## the aqueous cleavage of the Si-F bond of SiF3-F by HO2⁻ (keeping its O-O bond), 3 further explicit waters, etchant at 1 mol/L, associative path
DLPNO-CCSD(T)/CBS//B3LYP-D4 plus ωB97M-V/SMD solvation results
remark: this method missed its lab check
Gibbs free energy barrier at 25 °C (largest rise from the reactants or any preceding minimum, including off-path minima): 76.5 kJ mol⁻¹
log10 k (Eyring, per bond, k in s⁻¹, 25 °C, 1 M etchant): -0.6

## HF-mediated hydrolytic cleavage of the silicon–hydrogen bond of SiH(SiH3)2-H (a molecular model of silicon) in water, plus 3 explicit H2O, etchant conc. 1 M, proceeding directly with no adduct on a path other than the lowest found
PBE0-D3(BJ)/SMD//B3LYP-D4 results
remark: this method missed its lab check
free energy of activation ΔG_act (25 °C, max. rise from reactants or any prior minimum): 129.0 kJ mol⁻¹

## HF-mediated Si–N bond cleavage in the Si(OH)F2-NHSiH3 cluster model of SiN_x in water, associative pathway, 3 additional explicit waters, etchant concentration 1 mol/L
DLPNO-CCSD(T)/CBS//B3LYP-D4 plus ωB97M-V/SMD solvation results
remark: this method missed its lab check; ωB97M-V's Si-N barriers are far below those from measured etch rates
free energy of activation ΔG_act (25 °C, max. rise from reactants or any prior minimum): 44.8 kJ mol⁻¹
log10 k (Eyring, per bond, k in s⁻¹, 25 °C, 1 M etchant): 4.9

## splitting of the silicon model compound Si(SiH3)F2-SiH3 at the Si-Si bond by HF in water, associative pathway, 3 additional explicit waters, etchant concentration 1 mol/L
r2SCAN-D4/SMD//B3LYP-D4 results
remark: this method missed its lab check
free energy of activation ΔG_act (25 °C, max. rise from reactants or any prior minimum): 65.5 kJ mol⁻¹
log10 k (Eyring, per bond, k in s⁻¹, 25 °C, 1 M etchant): 1.3

## aqueous cleavage of the P-O bond of [PH(O)2-OCH2CH3]⁻ by acid hydrolysis with H3O⁺, reactants plus 3 explicit H2O, etchant conc. 1 M, direct non-adduct route
PBE0-D3(BJ)/SMD//B3LYP-D4 results
remark: this method missed its lab check
free energy of activation ΔG_act (25 °C, max. rise from reactants or any prior minimum): 113.1 kJ mol⁻¹
log10 k (Eyring, per bond, k in s⁻¹, 25 °C, 1 M etchant): -7.0

## reaction of OH⁻(aq) with the low-k SiOCH model cluster SiF3-CH3 that cleaves the Si–C bond, associative pathway, 3 additional explicit waters, etchant concentration 1 mol/L
PBE0-D3(BJ)/SMD//B3LYP-D4 results
remark: this method missed its lab check
free energy of activation ΔG_act (25 °C, max. rise from reactants or any prior minimum): 135.2 kJ mol⁻¹
log10 k (Eyring, per bond, k in s⁻¹, 25 °C, 1 M etchant): -10.9

## peracetic acid oxidation of the Ge–Ge bond of the Ge model cluster GeH(GeH3)F–GeH3 in water, explicit solvation by 3 extra waters, 1 molar etchant, oxidation in more than one elementary step
LC-ωPBE-D3(BJ)/SMD//B3LYP-D4 results
remark: this method missed its lab check; ωB97M-V's barriers for Ge and SiGe are far above those from measured etch rates
free energy of activation ΔG_act (25 °C, max. rise from reactants or any prior minimum): 139.9 kJ mol⁻¹
log10 k (Eyring, per bond, k in s⁻¹, 25 °C, 1 M etchant): -11.7

## the aqueous cleavage of the Si-N bond of Si(NH2)2-NH in the ring Si(NH2)2NH(SiH2NH) (a cluster model of silicon nitride) by water (helped by H3PO4), 3 further explicit waters, etchant at 1 mol/L, associative path
LC-ωPBE-D3(BJ)/SMD//B3LYP-D4 results
remark: this method missed its lab check; probably overstates the barrier, as another protonated group would leave first; another path, with a much lower barrier, may be taken instead; ωB97M-V's Si-N barriers are far below those from measured etch rates
free energy of activation ΔG_act (25 °C, max. rise from reactants or any prior minimum): 86.3 kJ mol⁻¹
log10 k (Eyring, per bond, k in s⁻¹, 25 °C, 1 M etchant): -2.3

## aqueous cleavage of the Si-As bond of SiH2(OH)-AsH2 (a cluster model of arsenic-doped silicon) by OH⁻, associative pathway, 3 additional explicit waters, etchant concentration 1 mol/L
PBE0-D3(BJ)/SMD//B3LYP-D4 results
remark: this method missed its lab check
free energy of activation ΔG_act (25 °C, max. rise from reactants or any prior minimum): 57.1 kJ mol⁻¹
log10 k (Eyring, per bond, k in s⁻¹, 25 °C, 1 M etchant): 2.8

## the aqueous cleavage of the Sn-O bond of Sn(CH3)(OH)2-OSn(OH)2CH3 (a cluster model of a tin-oxo resist) by NH3, 3 further explicit waters, etchant at 1 mol/L, an alternative to the lowest path found, a path on which the metal first binds the new group
LC-ωPBE-D3(BJ)/SMD//B3LYP-D4 results
remark: this method missed its lab check; the metal has fewer neighbors than in many solids, so may react far more easily than its film; the metal may hold too few waters; ωB97M-V's barriers on metals are below measured ones; forms with a further bridge, which can be much lower, were left out
free energy of activation ΔG_act (25 °C, max. rise from reactants or any prior minimum): 26.5 kJ mol⁻¹

## wet-etch reaction in which liquid water breaks the Ge-Ge bond of germanium modeled as a Ge(GeH3)F2-GeH3 cluster, in neat water with 3 additional explicit waters, direct route without adduct formation
ωB97M-V/C-PCM//B3LYP-D4 results
remark: this method missed its lab check; ωB97M-V's barriers for Ge and SiGe are far above those from measured etch rates
free energy of activation ΔG_act (25 °C, max. rise from reactants or any prior minimum): 152.3 kJ mol⁻¹
per-bond log10 TST rate (rate in s⁻¹) in water alone at T = 25 °C: -13.9

## cleavage of the Si–C bond in SiF3-CH3, a molecular model of low-k organosilicate glass, by the F⁻ ion in water, 3 additional explicit water molecules, 1 M etchant, associative pathway, not the lowest path found
ωB97M-V/SMD//B3LYP-D4 results
remark: this method missed its lab check; rough, as a constrained structure stands in for a saddle
free energy of activation ΔG_act (25 °C, max. rise from reactants or any prior minimum): 127.9 kJ mol⁻¹